Crystal & Case & Method & Remark & Result \\
\hline
clean (111) surface of copper & reaction phenol → C6H5O* + H* (by C-H scission), 0.88 nm² cell & optB88-vdW//r²SCAN+rVV10 & not checked against measurements & reaction energy (from the separated reactants to the adsorbed products) 0.17 eV \\
surface reaction Al(CH3)3(ads) + RuF5(ads) → Al(CH3)3F(ads) + RuF4(ads) on Al-terminated RuAl(100) & - & rev-vdW-DF2 & this method puts whole depositions too far uphill & reaction energy (each species adsorbed separately) -2.02 eV \\
elementary step NHN* + * → NH* + N* on Ru(0001) & - & RPBE//rev-vdW-DF2 & not checked against measurements & reaction energy (each species adsorbed separately) -2.11 eV \\
a-Si$_{3}$N$_{4}$ with 4.3 NH$_{2}$/nm² and 4.3 NH/nm² & reaction N-H* + Hf(OtBu)4 → N-Hf(OtBu)3* + tBuOH (Hf(OtBu)4 = tetrakis(tert-butoxo)hafnium), 2.33 nm² cell & HSE06-D3(BJ)//r²SCAN+rVV10 & not checked against measurements; its edge-sharing tetrahedra may be unusually reactive; one patch of a glass that a learned potential made; the slab has a lower form & reaction energy (from the separated reactants to the adsorbed products) -1.39 eV; reaction energy (from the separated reactants to the separated products) -0.77 eV; desorption energy of the gaseous product 0.62 eV \\
splitting of surface-bound HCl into adsorbed chlorine and hydrogen atoms on Si-terminated CoSi$_{2}$(111) & - & optB88-vdW//rev-vdW-DF2 & not checked against measurements & reaction energy (each species adsorbed separately) -1.01 eV \\
reaction Mo(Cp)* → Mo* + (Cp)* on Mo(110) precovered with 10.7 O per nm² & 1.12 nm² cell & rev-vdW-DF2 & this method puts whole depositions too far uphill; the layer rearranges into a higher form than its reference, and a lower one may exist; the layer has a lower arrangement that the search missed & reaction energy (each species adsorbed separately) 1.06 eV \\
reaction Ni(tmeda)* → Ni(CH3N(CH3)CH2CHN(CH3)CH3)* + H* on Si-terminated NiSi2(111) & tmeda: tetramethylethylenediamine & optB88-vdW//rev-vdW-DF2 & this method puts whole depositions too far uphill & reaction energy (each species adsorbed separately) 0.05 eV \\
SiF$_{4}$* → SiF$_{3}$* + F* on the Ni/Si-terminated NiSi(010) surface (lattice parameters b < a < c) & - & rev-vdW-DF2 & not checked against measurements & reaction energy (each species adsorbed separately) -0.76 eV \\
disordered RuO2 layer on Ru(0001), with 3.8 OH per nm² (a model of ruthenium's native oxide) & reaction Ru(tmm)(CO)3 → Ru(tmm)(CO)2* + CO* (and then CO leaves to the gas; Ru(tmm)(CO)3 = tricarbonyl(trimethylenemethane)ruthenium), 1.57 nm² cell & optB88-vdW//r²SCAN+rVV10 & not checked against measurements; its electronic state is in doubt; one patch of a glass that a learned potential made & reaction energy (from the separated reactants to the adsorbed products, with the surface annealed) -0.58 eV; reaction energy (from the separated reactants to the separated products, with the surface annealed) 0.68 eV; desorption energy of the gaseous product 1.26 eV \\
Si0.5Ge0.5(100)-(2×1), with one Cl on each dimer atom & etch step (*Ge)(*Si)SiCl2 → the surface without it + SiCl2(g) (SiCl2 leaving; once the site has reacted with 1 Cl2), 1.22 nm² cell & r²SCAN+rVV10 & this method missed its lab check on desorption; includes the strain of a crowded layer; one random arrangement of the alloy & reaction energy (to the separated products) 1.94 eV; desorption energy of the gaseous product 0.28 eV \\
H-terminated Ge(100)-(2×1), one H per surface dimer atom & reaction Ge2H6 → GeH3* + GeH3*, 1.28 nm² cell & rev-vdW-DF2//r²SCAN+rVV10 & not checked against measurements & reaction energy (from the separated reactants to the adsorbed products) -0.23 eV \\
the reaction Zn(C2H5)* + H* → Zn* + C2H6* on W(110) & - & optB88-vdW//rev-vdW-DF2 & this method puts whole depositions too far uphill & reaction energy (each species adsorbed separately) 0.04 eV \\